Computed values

| compound | symmetry | system | functional | remark | result | experiment |
|---|---|---|---|---|---|---|
| orthorhombic SiCO4 | C2221, orthorhombic | - | HSE06 hybrid DFT | - | calculated VBM–CBM gap 8.5 eV | - |
| tetragonal TiPd2 | I4/mmm, tetragonal | - | r2SCAN+D3(BJ)-ATM | - | average volume per atom 15 Å³ per atom | - |
| tetragonal CsMg4Bi3 | P4/mmm, tetragonal | - | DFT-LDA | - | effective mass of electrons 0.30 mₑ | - |
| Ti4Pt4Si3Ge | P-43m | - | DFT (PBEsol) | - | B0 177 GPa | - |
| orthorhombic ordered In0.2Ga0.2Al0.6As | Imm2, orthorhombic | - | BEEF-vdW | - | average volume per atom 25 Å³ per atom | - |
| orthorhombic GaAl3P3N | Pmm2, orthorhombic | - | WC | - | average volume per atom 17 Å³ per atom | - |
| TiTaNb2 | F-43m | on the lattice of TiTaW2 | rVV10 | - | near-Fermi-level density of states (DOS, window half-width ≈ 0.2 eV) 1.731 states/eV per atom; average Fermi velocity 4.245 10⁵ m/s | - |
| tetragonal Ir3Si | P4/mmm, tetragonal | - | DFT (PBEsol) | - | average volume per atom 13 Å³ per atom | - |
| tetragonal Nb4W | I4/m, tetragonal | biaxially strained by +1.5% in the (001) plane, cell otherwise fixed | rev-vdW-DF2 | - | near-Fermi-level density of states (DOS, window half-width ≈ 0.2 eV) 1.207 states/eV per atom; E_strain 10.87 meV atom⁻¹; mean in-plane stress (negative in compression) 6.068 GPa | - |
| tetragonal Ni3Sn | I4/mmm, tetragonal | - | DFT (PBEsol) | - | near-Fermi-level density of states (DOS, window half-width ≈ 0.2 eV) 0.641 states/eV per atom; average Fermi velocity 3.951 10⁵ m/s; polarization-averaged intraband plasma energy 5.083 eV; in-plane Drude plasma frequency 4.332 eV; c-axis Drude plasma frequency 6.321 eV; ρ × λ (directional average) 9.286 10⁻¹⁶ Ω m² | - |
| trigonal K2AgIrH6 | P-3m1, trigonal | - | DFT (PBEsol) | doubtful | hole conductivity effective mass (directional harmonic mean) 1.892 mₑ | - |
| orthorhombic TiNbPtAl5 | Pmm2, orthorhombic | - | DFT (PBEsol) | - | wavenumber of the lowest-lying optical phonon at the Brillouin zone centre (negative if imaginary) 99.22 cm-1; electron-phonon interaction constant lambda 0.289; electronic mean free path ℓ at 300 K 6.630 nm | - |
| Sr2PtAgN | P4/mmm | - | DFT-LDA | - | near-Fermi-level density of states (DOS, window half-width ≈ 0.2 eV) 0.355 states/eV per atom | - |
| rhombohedral CaMgZnWO6 | R3, rhombohedral | - | DFT (PBEsol) | - | average volume per atom 11 Å³ per atom | - |
| rhombohedral PbBrI | R-3m, rhombohedral | at a pressure of 3 GPa | r2SCAN+D3(BJ) | - | average volume per atom 34 Å³ per atom | - |
| tetragonal Li2BeZnSb2 | P-4m2, tetragonal | - | r2SCAN meta-GGA | - | hole conductivity effective mass (directional harmonic mean) 0.172 mₑ | - |
| tetragonal MgMo2Pt3 | P4/mmm, tetragonal | - | optB88-vdW | doubtful: the average over energy may be far from the value at the Fermi level itself, and can even change the other way | near-Fermi-level density of states (DOS, window half-width ≈ 0.2 eV) 0.715 states/eV per atom | - |
| Li4AgAu3S4 | C2/m | - | HSE06 hybrid DFT | - | formation energy per atom -0.8 eV atom⁻¹ | - |
| tetragonal CuY2ScN | P4/mmm, tetragonal | - | r2SCAN+D3(BJ)-ATM | - | average volume per atom 20 Å³ per atom | - |
| hexagonal cesium orthoborate | P63/m, hexagonal | - | HISS | - | calculated VBM–CBM gap 2.6 eV | - |
| ScRhPt2 | P4/mmm | +1% uniaxial strain along [100] | OFR2 | - | near-Fermi-level density of states (DOS, window half-width ≈ 0.2 eV) 0.832 states/eV per atom; average Fermi velocity 4.265 10⁵ m/s; E_strain 1.030 meV atom⁻¹; uniaxial stress σ (positive in tension) 2.172 GPa | - |
| hexagonal LiVTe2 | P63/mmc, hexagonal | (0001) in-plane biaxial strain of +1% | BEEF-vdW | - | calculated Eg^dir 0.429 eV | - |
| tetragonal lead monoselenide | P4/nmm, tetragonal | - | HISS | - | calculated VBM–CBM gap 0.7 eV | PbSe (halite, Fm-3m): band gap 0.26 eV (298 K) |
| tetragonal potassium azide | - | under uniaxial strain of -1% in the [100] direction | DFT (PBEsol) | - | wavenumber of the lowest-lying optical phonon at the Brillouin zone centre (negative if imaginary) 93.84 cm-1; mean electronic dielectric constant ε∞ 2.609; direction-averaged n(0) 1.615 | unstrained KN3 (I4/mcm): electronic permittivity 2.3 |